Computed values

Q: What does MACE-MPA-0 (machine-learned potential) give for FePI in Pmn2$_1$ (remark: doubtful: it relaxed to a cell whose proportions differ from the given one's by over 8%)?
A: The lowest zone-centre optic mode frequency (negative when imaginary) is 63.90 cm-1.

Q: What does PET-OMat-S (machine-learned potential) give for TaZr5C4Si2 in P-3m1?
A: The lowest zone-centre optic mode frequency (negative when imaginary) is 55.70 cm-1.

Q: What does GGA-PBE give for LiNaSiH$_6$ in F$\bar{4}$3m (uniaxial [111] strain of +1%, laterally clamped) (remark: doubtful)?
A: The lowest zone-centre optic mode frequency (negative when imaginary) is -58.13 cm-1.

Q: What does rigid-ion Morse (force field) give for cuprite (Cu$_2$O) (-1.5% [111] uniaxial strain)?
A: The lowest zone-centre optic mode frequency (negative when imaginary) is -41.97 cm-1.

Q: What does GGA-PBEsol give for ordered Hf$_{0.5}$Ti$_{0.5}$O$_2$ in I$\bar{4}$m2 (ε$_{biax}$ = -1.6% in the (001) plane) (remark: doubtful)?
A: The lowest zone-centre optic mode frequency (negative when imaginary) is 14.36 cm-1.

Q: What does SevenNet-l3i5 (machine-learned potential) give for Ti6GaAs in P-6m2?
A: The lowest zone-centre optic mode frequency (negative when imaginary) is 102.3 cm-1.

Task: estimate the PET-OMat-S (machine-learned potential) result for Bi$_2$PbTe$_4$ in I$\bar{4}$m2.
Answer: lowest zone-centre optic mode frequency (negative when imaginary) -78.27 cm-1

Q: What does PET-OMAD-S+D3(BJ) (machine-learned potential) give for Al2SeS in P-6m2?
A: The lowest zone-centre optic mode frequency (negative when imaginary) is -92.51 cm-1.

Task: estimate the PET-OMat-S (machine-learned potential) result for CsCl-type CoSi in Pm-3m (+3.6% biaxial strain in the (111) plane).
Answer: lowest zone-centre optic mode frequency (negative when imaginary) 181.5 cm-1

Task: estimate the PBE+D3(BJ) result for CuPt-type In$_{0.5}$Ga$_{0.5}$As.
Answer: lowest zone-centre optic mode frequency (negative when imaginary) 45.71 cm-1

Q: What does GGA-PBE give for Lu$_2$YLaO$_6$ in P$\bar{3}$m1?
A: The lowest zone-centre optic mode frequency (negative when imaginary) is 58.39 cm-1, the direction-averaged optical dielectric constant is 4.125, the n$_∞$ (orientational average) is 2.031 and the extraordinary minus ordinary refractive index is -0.038.

Task: estimate the MACE-MPA-0 (machine-learned potential) result for ordered Cd$_{0.5}$Zn$_{0.5}$S$_{0.5}$Se$_{0.5}$ in P3m1.
Answer: lowest zone-centre optic mode frequency (negative when imaginary) 44.76 cm-1

Q: What does GGA-PBE give for ordered In$_{0.5}$Ga$_{0.5}$P$_{0.5}$Sb$_{0.5}$ in R3m (cell parameters taken from InGaAsSb)?
A: The lowest zone-centre optic mode frequency (negative when imaginary) is 50.33 cm-1.

Q: What does GGA-PBE give for ordered BaZr$_{0.5}$Ti$_{0.5}$O$_3$ in Fm$\bar{3}$m?
A: The lowest zone-centre optic mode frequency (negative when imaginary) is 84.59 cm-1.

Task: estimate the PET-OMat-S (machine-learned potential) result for alpha-WC (ε$_{biax}$ = -0.5% in the (0001) plane).
Answer: lowest zone-centre optic mode frequency (negative when imaginary) 572.6 cm-1

Q: What does GGA-PBEsol give for a sheet of MoSeTe (+3% biaxial strain in its plane)?
A: The lowest zone-centre optic mode frequency (negative when imaginary) is 135.5 cm-1.